1. Ga-Zn-O in the amorphous phase (Ga:Zn at. ratio 5:1), O atom (bonded to 3 Ga; 2.63 Å from the defect) at interstitial H (charge -1; as H on metal; nearest metals Ga at 1.5 Å, Ga at 2.4 Å, Ga at 2.6 Å, Ga at 3.0 Å and Ga at 3.1 Å): r2SCAN meta-GGA (remark: such values missed their lab check; a learned potential made the glass; usually not the lowest form at this charge) electric quadrupole coupling constant C_Q of the O-17 nucleus 5.86 MHz, quadrupolar asymmetry 0.18
2. decomposition of SiH3N(CH3)2* to SiH2N(CH3)2* + H* over silicon-terminated TaSi2(10-12) with preadsorbed tantalum (17.7 atoms/nm²), 1.53 nm² cell: optB88-vdW//rev-vdW-DF2 (remark: the same calculation in rev-vdW-DF2 missed its lab check on clean surfaces' barriers; an adsorbed state may be short-lived; it may split as it lands; the layer has a lower arrangement that the search missed) transition-state energy relative to the adsorbed reactant 0.23 eV
3. isolated W adatom on Al(111) whose top layer contains Ti at a fraction of 1/4: transition-state theory on r2SCAN+rVV10 (remark: not checked against measurements; the added element's arrangement is assumed) k_hop per path along the easiest direction (T = 25 °C) 0.018 s⁻¹, k_hop per path along the easiest direction (T = 100 °C) 14 s⁻¹, k_hop per path along the easiest direction (T = 250 °C) 28000 s⁻¹, k_hop per path along the easiest direction (T = 400 °C) 1.9e+06 s⁻¹
4. Co(0001) (clean surface), O atom (in C11H10Co2O5; bonded to C; O-C 1.14 Å) of the adsorbed product of the step CCTBA → CO* + C11H10Co2O5* (CCTBA dissociates at its Co-C bond), coverage 1.19 per nm²: r2SCAN ΔSCF on r2SCAN+rVV10 geometries (remark: not checked against measurements; the product may have lower forms; a charge-transfer final state, so the main line may lie higher) ΔEB(O 1s) + Φ(adsorbate-free surface), relative to gaseous Co2(CO)6(HC≡CtBu), O bonded to C -1.84 eV, final-state (screening) part of the O 1s shift (relative to O bonded to C in gaseous CCTBA, after adding the adsorbate-free surface's work function) -2.01 eV
5. AlN(10-10), with one F on each top Al and one H on each top N, C atom (bonded to 3 H and N; one of 8 alike) of intact adsorbed Hf(NMe2)4, coverage 1.08 per nm²: r2SCAN+rVV10 length of the shortest carbon–hydrogen bond 1.09 Å, max. C-H bond distance 1.10 Å, bonded C–N distance 1.46 Å, height relative to the topmost heavy atom of the surface before adsorption 4.1 Å
6. hexagonal Ti (P63/mmc, #194), freestanding (10-11) thin film (t = 1.11 nm), 10 atomic layers, both faces Ti-terminated and cut 0.37 Å above the next layer, 300 K, current along [11-2-3]: RPBE on rescaled r2SCAN geometries (remark: not checked against measurements; functionals differ widely on its moments) ballistic conductance normalised to width 3.77 G₀/nm, Sharvin conductance per unit area 0.259 ×10¹⁵ S/m², bulk-normalized ballistic conductance per area 0.387, CRTA conductivity divided by the bulk value at identical τ 0.139, ballistic conductance fraction max(G↑, G↓)/(G↑ + G↓) 50 %
7. CaMgSi2O6 in the amorphous state, reaction Ca-O + H2 → Ca-H + H-O of one molecule with one Ca-O bond, at one 2.24 Å bond picked for a low transition state, with the attacked Ca bonded to 5 O, and the leaving O to 1 Si, 1 Mg and 1 Ca at angles of 99° and 107° to the bond: r2SCAN+rVV10 (remark: a learned potential made the glass; other bonds change too) zero-point energy correction to the pre-reaction complex energy (relative to the free gas and the empty glass) 0.14 eV
8. cubic Ag (Fm-3m, #225), substitutional In (Ag site) at the 1/2⟨110⟩ dislocation of edge character, Burgers vector 1/2⟨110⟩, line along ⟨112⟩, glide plane (111), one defect per 9.9 Å of line: GGA-PBEsol bulk value of the shortest In bond length 2.89 Å, Lowdin charge of In, bulk -1.28 e